DFT results

Task: estimate the DFT (r2SCAN) result for FeRuTe4 in #10.
Answer: bandgap pressure coefficient αP -4.3 meV/GPa, computed bandgap volume deformation potential αV 0.45 eV, computed volume deformation potential of the minimum direct band gap -0.56 eV and bulk modulus 105 GPa

Q: What does hybrid DFT (HSE06) give for LiLa4PdO8 in Cmmm?
A: The computed lowest direct bandgap is 1.24 eV.